First-principles data

Bi1 Ca1 N1 [No. 63] by r²SCAN+rVV10 => theoretical density 6.59 g cm⁻³, signed distance to the hull of all other phases (positive above) 227 meV per atom, cohesion energy 3.67 eV per atom, Fermi-level density of states 0.31 per eV per atom
Al1 Te2 [No. 164] by rev-vdW-DF2 => theoretical density 5.50 g cm⁻³, signed distance to the hull of all other phases (positive above) 116 meV per atom, Fermi-level density of states 0.53 per eV per atom
SrB<sub>4</sub>O<sub>7</sub> (strontium tetraborate) [No. 31] by DFT (r2SCAN) => theoretical density 4.01 g cm⁻³, signed distance to the hull of all other phases (positive above) -24 meV per atom, cohesion energy 6.69 eV per atom; vs measured: density = 4 g/cm³
MoOsIrPt [P2/m] by DFT (LDA) => theoretical density 19.69 g cm⁻³, Fermi-level density of states 0.70 per eV per atom
Ti4Nb2SnB10S2 [P-6m2] by DFT (r2SCAN) => theoretical density 5.33 g cm⁻³, cohesion energy 6.40 eV per atom, Fermi-level density of states 0.256 per eV per atom
Ba4 Mo5 O20 Tl1 [No. 82], without spin polarization by r²SCAN+U => theoretical density 5.28 g cm⁻³
LiBeB5As [C2/m] by r²SCAN+rVV10 => theoretical density 3.20 g cm⁻³, signed distance to the hull of all other phases (positive above) 51 meV per atom, cohesion energy 5.24 eV per atom
As2 S1 Sc3 [No. 71] by DFT (r2SCAN) => theoretical density 4.47 g cm⁻³, signed distance to the hull of all other phases (positive above) -5 meV per atom, cohesion energy 5.26 eV per atom, Fermi-level density of states 0.28 per eV per atom
Al1 Li4 O2 [No. 166] by DFT (r2SCAN) => theoretical density 1.64 g cm⁻³, cohesion energy 3.86 eV per atom, Fermi-level density of states 0.162 per eV per atom
In3OTe [Pm-3m] by r²SCAN+rVV10 => theoretical density 6.85 g cm⁻³, signed distance to the hull of all other phases (positive above) 457 meV per atom, cohesion energy 3.01 eV per atom, Fermi-level density of states 0.58 per eV per atom
Ti2Ta2SiB6 [P-6m2] by DFT (r2SCAN) => theoretical density 8.30 g cm⁻³, signed distance to the hull of all other phases (positive above) 63 meV per atom, cohesion energy 6.98 eV per atom, Fermi-level density of states 0.33 per eV per atom
Cs1 P1 S4 [No. 20] by r²SCAN+rVV10 => theoretical density 2.78 g cm⁻³, signed distance to the hull of all other phases (positive above) 17 meV per atom, cohesion energy 3.46 eV per atom
Ag1 Na3 S4 Se4 Y4 [No. 12] by DFT (r2SCAN) => theoretical density 4.25 g cm⁻³, signed distance to the hull of all other phases (positive above) 23 meV per atom, cohesion energy 4.69 eV per atom
Al1 Fe6 Si2 Ta1 Ti2 [No. 71] by r²SCAN+rVV10 => theoretical density 8.25 g cm⁻³, signed distance to the hull of all other phases (positive above) 29 meV per atom, cohesion energy 5.53 eV per atom
Ac1 Ge3 Ti1 [No. 194] by DFT (r2SCAN) => theoretical density 7.62 g cm⁻³, cohesion energy 4.70 eV per atom, Fermi-level density of states 0.255 per eV per atom
F2 La1 Mg1 N1 [No. 123] by DFT (r2SCAN) => theoretical density 5.57 g cm⁻³, signed distance to the hull of all other phases (positive above) 177 meV per atom, cohesion energy 5.24 eV per atom
Nb3 O20 Ru7 [No. 13] by DFT (r2SCAN) => theoretical density 6.70 g cm⁻³, signed distance to the hull of all other phases (positive above) 49 meV per atom, cohesion energy 5.71 eV per atom, Fermi-level density of states 0.24 per eV per atom
Al3 Sb1 Se1 Te2 [No. 36] by r²SCAN+rVV10 => theoretical density 4.26 g cm⁻³, signed distance to the hull of all other phases (positive above) 29 meV per atom, cohesion energy 3.63 eV per atom
Te2 Tl1 Y1 [No. 166] by r²SCAN+rVV10 => theoretical density 6.65 g cm⁻³, signed distance to the hull of all other phases (positive above) -55 meV per atom, cohesion energy 4.15 eV per atom; vs measured: density = 6.49 g/cm³ (α-NaFeO2 type, X-ray density)
Al2 Mo1 Si2 Ti1 [No. 38] by DFT (r2SCAN) => theoretical density 4.82 g cm⁻³, signed distance to the hull of all other phases (positive above) 68 meV per atom, cohesion energy 4.92 eV per atom, Fermi-level density of states 0.24 per eV per atom
B2 S4 W1 [No. 174] by r²SCAN+rVV10 => theoretical density 4.89 g cm⁻³, signed distance to the hull of all other phases (positive above) 30 meV per atom, cohesion energy 5.40 eV per atom
Li3Zn2Be2Al3S10 [P21] by DFT (r2SCAN) => theoretical density 2.57 g cm⁻³, signed distance to the hull of all other phases (positive above) 22 meV per atom, cohesion energy 4.08 eV per atom
orthorhombic lanthanum cuprate by r²SCAN+U+rVV10 => theoretical density 7.12 g cm⁻³, signed distance to the hull of all other phases (positive above) 12 meV per atom; vs measured: density = 7.03 g/cm³ (single crystal, annealed in N2)
K<sub>2</sub>V<sub>3</sub>O<sub>8</sub> fresnoite by r²SCAN+U => theoretical density 2.84 g cm⁻³, signed distance to the hull of all other phases (positive above) 12 meV per atom
Rh3 Si7 Y1 [No. 167] by DFT (r2SCAN) => theoretical density 5.97 g cm⁻³, signed distance to the hull of all other phases (positive above) 5 meV per atom, cohesion energy 5.53 eV per atom, Fermi-level density of states 0.12 per eV per atom
F1 O27 S4 Tc1 Te7 [No. 1] by r²SCAN+rVV10 => theoretical density 4.60 g cm⁻³, signed distance to the hull of all other phases (positive above) 45 meV per atom, cohesion energy 4.14 eV per atom
As16 Cd13 Mg4 Sr7 [No. 156] by r²SCAN+rVV10 => theoretical density 5.62 g cm⁻³, signed distance to the hull of all other phases (positive above) 18 meV per atom, cohesion energy 2.96 eV per atom
C14 Laves phase ScTc<sub>2</sub> [No. 194] by DFT (r2SCAN) => theoretical density 7.95 g cm⁻³, signed distance to the hull of all other phases (positive above) -109 meV per atom, cohesion energy 5.84 eV per atom, Fermi-level density of states 1.05 per eV per atom
L12 trititanium aluminide [No. 221] by DFT (r2SCAN) => theoretical density 4.27 g cm⁻³, Fermi-level density of states 0.95 per eV per atom; vs measured: Ti3Al (α2, P63/mmc): density = 4.28 g/cm³
chalcopyrite zinc tin arsenide [No. 122] by DFT (r2SCAN) => theoretical density 5.48 g cm⁻³, signed distance to the hull of all other phases (positive above) -93 meV per atom, cohesion energy 2.88 eV per atom; vs measured: density = 5.53 g/cm³ (298 K, pycnometry)
Li1 Na3 Nb4 O12 [No. 148] by DFT (PBEsol) => theoretical density 4.28 g cm⁻³
As3 Ca2 Mg7 P3 [No. 157] by DFT (r2SCAN) => theoretical density 2.90 g cm⁻³, signed distance to the hull of all other phases (positive above) 31 meV per atom, cohesion energy 3.34 eV per atom